Calculated properties

We ran r²SCAN on SmMoO4Br in P-1 and found that its effective electron mass at 16° to the ab-plane normal is 1.1 m_e, its conduction-band effective mass 9° off the ac-plane normal is 1.6 m_e and its electron effective mass in a direction tilted 10 degrees from the a axis is 1.8 m_e.
When CoPSe in Pbca, No. 61 is calculated with r²SCAN, the electron m* (∥ b) is 0.79 m_e, the electron mass parallel to the c-axis is 1.9 m_e and the electron effective mass along a is 2.0 m_e.
When Tl2CeTmSe4 in P2/m is calculated with r²SCAN+rVV10, the electron m* (∥ b) is 4.7 m_e, the conduction-band effective mass at 2° from the c axis is 5.5 m_e and the effective mass of conduction electrons along a direction inclined 2° to the reciprocal lattice vector a* is 8.0 m_e.
We ran r²SCAN+U on Rb2Ni(CO3)2 in R-3m, No. 166 and found that its electron eff. mass (ab plane) is 2.7 m_e.
When KBaTiF6 in C2/c, No. 15 is calculated with r²SCAN+U, the me* (7° from [10−1]) is 46 m_e.
We ran r²SCAN on Sr2RhH7 in C2/c, No. 15 and found that its conduction-band effective mass at 4° from the c axis is 0.92 m_e, its effective mass of conduction electrons along a direction inclined 4° to the reciprocal lattice vector a* is 1.8 m_e and its electron m* (∥ b) is 3.5 m_e.
When AcSCl in P21/c, No. 14 is calculated with r²SCAN+rVV10, the electron mass parallel to the c-axis is 1.2 m_e, the electron m* (∥ b) is 1.6 m_e and the conduction-band effective mass along the bc-plane normal is 10 m_e.
We ran r²SCAN+rVV10 on Rb2SnTe5 in I4/mcm and found that its electron eff. mass (ab plane) is 0.46 m_e and its electron mass parallel to the c-axis is 0.42 m_e.
We ran r²SCAN+U on Mg2CrTaO6 in P21/m, No. 11 and found that its me* (12° from [101]) is 0.70 m_e, its me* (15° from [10−1]) is 1.4 m_e and its electron m* (∥ b) is 2.2 m_e.
We ran r²SCAN on TlPb2AlF8 in P-1, No. 2 and found that its me* (23° from [111]) is 0.43 m_e, its me* (6° from [1−11]) is 0.85 m_e and its me* (22° from [1−1−1]) is 1.9 m_e.
We ran r²SCAN+rVV10 on C22H22N4 in P-1, No. 2 and found that its me* (5° from [1−10]) is 2.9 m_e, its me* (6° from [110]) is 7.2 m_e and its effective electron mass at 5° to the ab-plane normal is 42 m_e.
We ran r²SCAN+rVV10 on C12H10N2O3 in P-1, No. 2 and found that its me* at 3° from b is 2.8 m_e, its me* (17° from [10−1]) is 17 m_e and its effective mass of conduction electrons along a direction inclined 21° to the reciprocal lattice vector a* is 30 m_e.